formula  space group  case  functional  remark  work function φ [eV]  lab value
BaSn  Cmcm, #63  (001) surface plane, 9.5 Å thick  GGA-PBEsol  -  3.00  -
hcp Ni  P63/mmc  (10-10) surface, 10.6 Å film  vdW-DF-cx  -  4.80  Ni (Fm-3m): work function = 5.22 eV
Ta  Im-3m  (111) surface, 4.7 Å film  GGA-PBEsol  -  3.81  work function = 4.02 eV (bcc, single crystal, (111) face)
rammelsbergite (nickel diarsenide)  -  (100) surface plane, 7.1 Å thick  GGA-PBEsol  -  4.86  -
ZrPtSi2  Pmn21, #31  (100) surface plane, 4.1 Å thick  DFT-LDA  -  4.68  -
SnCuO2  P4/nmm, #129  (100) surface plane, 5.7 Å thick  revPBE+D3(BJ)  -  4.59  -
GeSb2Se2Te2  R3m, #160  two-dimensional (2D) nanosheet, layer count 2  DFT-LDA  doubtful  5.49  -
WNbS4  -  two-dimensional (2D) nanosheet  GGA-PBE  -  5.94  -
PdAl  -  slab model of the (001) surface, roughly 7 Å in thickness, outermost Al sites occupied by Ge  GGA-PBE  -  4.42  -
Sc2Nb2AuAg  Cm  (010) surface, 9.1 Å film  GGA-PBE  -  3.61  -
L12 Ni3Fe  Pm-3m, #221  (111) surface plane, 4.0 Å thick  GGA-PBE  -  5.01  -
indium monotelluride  P63/mmc, #194  (10-10) surface plane, 11.2 Å thick  GGA-PBE  -  4.56  -